First-principles data

| crystal | system | functional | remark | result |
|---|---|---|---|---|
| bare Cu(111) slab | surface Cu atom (bonded to 9 Cu, and to N of the adsorbate; 0.3 Å above the adsorbate-free surface's top heavy atom; one of 2 alike) beside intact adsorbed Ti(NMe2)4, coverage 0.67 per nm² | r2SCAN ΔSCF on r2SCAN+rVV10 geometries | its lab check passed, but had no case like this | core-level Cu 2p3/2 binding energy (from the Fermi level, calibrated to one measured line) 932.59 eV; core-level Cu 2p3/2 binding-energy shift (relative to the substrate's own line) -0.22 eV; initial-state part of the Cu 2p3/2 shift (relative to the substrate's own line) -0.13 eV; final-state (screening) part of the Cu 2p3/2 shift (relative to the substrate's own line) -0.09 eV |
| clean Cu2O(111) | surface Cu atom (bonded to H and O, and to C of the adsorbate; 0.6 Å below the adsorbate-free surface's top heavy atom) beside reacted AlEt3 (split into C4H10Al (on Cu and O) and C2H5O (with O from the slab, with no bond to the surface)), coverage 0.81 per nm² | HSE06 ΔSCF on r2SCAN+rVV10 geometries | its lab check passed, but had no case like this; another termination may be more stable; the surface is metastable, as it has a lower form; its calibration, in a metal, may not carry over; other products may be lower; less sure for a transition metal in a compound | core-level Cu 2p3/2 binding energy (from the vacuum level of the adsorbate-free surface, calibrated to one measured line) 938.21 eV |